Simulation summary

W3Fe2C (P4_132) | PBE | volume: 13 Å³ per atom
Fe2Si3 (P-4c2), +0.75% uniaxial strain along [100] | PBEsol (remark: doubtful: the gap is so narrow that the bands may be inverted) | mean electron mass: 2.04 electron masses
LaYTa2O8 (C2), -0.8% biaxial strain in the (100) plane | SevenNet-l3i5 (machine-learned potential) | volume: 13 Å³ per atom
Ge2BiSbTe5 (P1), P1 order with 33% unlike pairs | LDA (remark: doubtful: it includes the strain energy of another functional's geometry) | energy relative to the Cm order: -2.583 meV/atom
Mn2CrCo (Pmm2) | PET-OMat-S (machine-learned potential) | shear modulus (Hill average): 99.39 GPa | Young's modulus (Hill average): 260.3 GPa | Poisson's ratio (Hill average): 0.310 | longitudinal speed of sound in a polycrystal: 6.503 km/s | transverse speed of sound in a polycrystal: 3.415 km/s | elastic Debye temperature: 515.1 K
GeSi3 (P-4m2), +3.6% biaxial strain in the (100) plane | PET-OMAD-S (machine-learned potential) | energy relative to the unstrained cell: 27.98 meV/atom | mean in-plane stress, positive in tension: 5.833 GPa
wurtzite InN, -1.2% biaxial strain in the (0001) plane | PET-OMat-S (machine-learned potential) | energy relative to the unstrained cell: 3.434 meV/atom | mean in-plane stress, positive in tension: -2.936 GPa
Ti2TaNi2PdGe3 (Amm2), +1.5% biaxial strain in the (001) plane | PBEsol (remark: doubtful: the average over energy may be far from the value at the Fermi level itself, and can even change the other way) | density of states within about 0.2 eV of the Fermi level: 0.541 states/eV per atom